Computed values

1. free-standing (111) slab of polar orthorhombic (Pca21) ZrO$_2$ with 2 cation layers, polar c axis, bare surfaces: r2SCAN+rVV10 (remark: not checked against measurements; the k-mesh can miss a band edge) ionisation energy (polarization's positive face) 6.92 eV, ionisation energy (polarization's negative face) 7.27 eV, electron affinity (polarization's positive face) 2.76 eV, electron affinity (polarization's negative face) 3.11 eV, calculated band gap (counting any surface states) 4.16 eV
2. freestanding (010)-oriented antipolar Pbca HfO$_2$ thin film with a thickness of 6 cation layers, Miller indices referred to a 10.0 × 5.2 × 5.0 Å cell, under +1.5% biaxial strain, clean surfaces: r2SCAN+rVV10 (remark: not checked against measurements; the k-mesh can miss a band edge) ionisation energy (mean of both faces) 8.37 eV, electron affinity (mean of both faces) 3.83 eV, calculated band gap (counting any surface states) 4.55 eV
3. free-standing (111) slab of polar orthorhombic (Pca21) Hf$_{0.5}$Zr$_{0.5}$O$_2$ with 5 cation layers, 2 × (F⁻ adsorbate on the positive side, substitutional F at an O site on the negative side) per 45 Å² cell, Hf and Zr occupying alternate planes, polar along c: one-shot HSE06 on r2SCAN+rVV10 orbitals and geometries (remark: not checked against measurements; it may have no barrier to the lower form; only metastable; the k-mesh can miss a band edge) ionisation energy (polarization's positive face) 7.37 eV, ionisation energy (polarization's negative face) 7.25 eV, electron affinity (polarization's positive face) 2.03 eV, electron affinity (polarization's negative face) 1.90 eV, calculated band gap (counting any surface states) 5.34 eV